Computed values

According to DFT-LDA, the Sn_{Bi} defect in BiTeSe₄ (No. 2) (substituted fraction x = 1/6) (remark: doubtful: it includes the strain energy of another functional's geometry) has a substitution energy of -0.61 eV.

According to DFT (r2SCAN), the Bi_{Ge} defect in PtCuSrGe₂ (No. 119) (substituted fraction x = 1/10) has a substitution energy of 0.08 eV.

At the DFT (PBEsol) level, the Zr_{Hf} defect in tetragonal HfSrO₃ (substituted fraction x = 1/8) shows a substitution energy of 0.25 eV.

According to r2SCAN-L, the Al_{Si} defect in NiTaSi (No. 166) (substituted fraction x = 1/8) (remark: doubtful: it includes the strain energy of another functional's geometry) has a substitution energy of -0.04 eV.

At the TM level, Al substituting for Ge (5-fold site) in LaNiGe3 (I4mm) (1 in 15) (remark: doubtful: it includes the strain energy of another functional's geometry) shows a substitution energy of 0.24 eV.

At the DFT (PBEsol) level, the Cu_{Zn} defect in a sheet of In₂ZnSe₄ (substituted fraction x = 1/4) shows a substitution energy of 1.41 eV.

At the DFT (r2SCAN) level, the F_{O} defect in IrO₂ (No. 205) (substituted fraction x = 1/16) shows a substitution energy of -0.05 eV.

According to hybrid DFT (HSE06), the Sc_{Zr} defect in Pt₃RuZr₂Si₄ (No. 115) (substituted fraction x = 1/8) has a substitution energy of 0.12 eV.

According to BEEF-vdW, the Ta_{Hf} defect in ZrHf₂Ba₃O₉ (No. 164) (substituted fraction x = 1/6) (remark: doubtful: it includes the strain energy of another functional's geometry) has a substitution energy of 2.96 eV.

At the DFT (r2SCAN) level, La substituting for Y in YNi3Zn2 (Cmmm) (1 in 6) shows a substitution energy of 0.37 eV.

At the SG4 level, the Ge_{As} defect (3-fold site) in NiMoAs (No. 189) (substituted fraction x = 1/9) (remark: doubtful: it includes the strain energy of another functional's geometry) shows a substitution energy of -0.12 eV.

At the hybrid DFT (HSE06) level, a vanadium substitutional on Nb in InNb₂ (No. 139) (substituted fraction x = 1/18) shows a substitution energy of 0.26 eV.

At the BEEF-vdW level, the N_{S} defect (site 1 of 4) in 6R-TaS₂ (No. 160) (substituted fraction x = 1/16) (remark: doubtful: the cells may differ in a second way, such as a distortion that only some of them made, so their differences needn't come from the stated change) shows a substitution energy of 0.56 eV.

According to r2SCAN+rVV10, the Pd_{Al} defect in D0c AlPt₃ (substituted fraction x = 1/8) has a substitution energy of 3.45 eV.

According to DFT (r2SCAN), W substituting for Zr in ZrSi2 (C2/c) (1 in 10) has a substitution energy of 2.91 eV.

At the rVV10 level, Ta substituting for Mo in ZrMo2O8 (C2/m) (1 in 8) (remark: doubtful: the cells may differ in a second way, such as a distortion that only some of them made, so their differences needn't come from the stated change) shows a substitution energy of -0.18 eV.